First-principles data

- LiHoMgWN4 in Pc: r²SCAN optical dielectric constant 5.24, wavenumber of the lowest optical phonon at the Γ point 82 cm⁻¹, top of the phonon spectrum at Γ with the LO–TO correction applied 896 cm⁻¹, mean wavenumber of the polar vibrational modes 287 cm⁻¹
- BaY2S4 in Pnma: HSEsol optical dielectric constant 5.40, wavenumber of the lowest optical phonon at the Γ point 51 cm⁻¹, top of the phonon spectrum at Γ with the LO–TO correction applied 353 cm⁻¹
- Na6Cu3Ti2GeO12 in Pc: HSE06, on the structure from r²SCAN+U optical dielectric constant 3.18
- Pb3Bi2Te6 in C2/m: r²SCAN optical dielectric constant 26.62
- CsReO4 in P2_13: PBE0 optical dielectric constant 2.25, wavenumber of the lowest optical phonon at the Γ point -17 cm⁻¹, top of the phonon spectrum at Γ with the LO–TO correction applied 1036 cm⁻¹
- GaVO4 in P-1: r²SCAN optical dielectric constant 6.18, wavenumber of the lowest optical phonon at the Γ point 123 cm⁻¹, top of the phonon spectrum at Γ with the LO–TO correction applied 886 cm⁻¹
- AlO(OH) in Pmn21: r²SCAN optical dielectric constant 3.01, wavenumber of the lowest optical phonon at the Γ point 286 cm⁻¹, top of the phonon spectrum at Γ with the LO–TO correction applied 2934 cm⁻¹, mean wavenumber of the polar vibrational modes 447 cm⁻¹
- NaZnAlS3 in Cc: r²SCAN optical dielectric constant 4.21, wavenumber of the lowest optical phonon at the Γ point 77 cm⁻¹, top of the phonon spectrum at Γ with the LO–TO correction applied 522 cm⁻¹
- LiNb3O8 in P21/c: r²SCANh optical dielectric constant 4.87, wavenumber of the lowest optical phonon at the Γ point 62 cm⁻¹, top of the phonon spectrum at Γ with the LO–TO correction applied 928 cm⁻¹
- Na10Cu5Ti4SnO20 in C2/m: HSE06, on the structure from r²SCAN+U optical dielectric constant 3.94
- VO2F in Cc: r²SCAN optical dielectric constant 4.14, wavenumber of the lowest optical phonon at the Γ point 89 cm⁻¹, top of the phonon spectrum at Γ with the LO–TO correction applied 1030 cm⁻¹, mean wavenumber of the polar vibrational modes 173 cm⁻¹
- Ba8Hf7TiO24 in Pm-3m: r²SCAN optical dielectric constant 4.50, frequency of the lowest-lying optical mode -31 cm⁻¹, top of the phonon spectrum at Γ with the LO–TO correction applied 826 cm⁻¹
- Ga2AlV3O12 in C2/m: r²SCAN+U optical dielectric constant 4.94, wavenumber of the lowest optical phonon at the Γ point 113 cm⁻¹, top of the phonon spectrum at Γ with the LO–TO correction applied 1064 cm⁻¹, wavenumber of the lowest infrared-active vibration 153 cm⁻¹, static birefringence Δn(0) 3.34
- LiCuTiO3 in R3c: HSE optical dielectric constant 5.41, wavenumber of the lowest optical phonon at the Γ point -64 cm⁻¹, top of the phonon spectrum at Γ with the LO–TO correction applied 762 cm⁻¹
- Na2NiC6 in P4/mmm: HSE optical dielectric constant 4.21, wavenumber of the lowest optical phonon at the Γ point 71 cm⁻¹, top of the phonon spectrum at Γ with the LO–TO correction applied 2107 cm⁻¹
- CuZnTiO4 in Imma: HSE06, on the structure from r²SCAN optical dielectric constant 4.67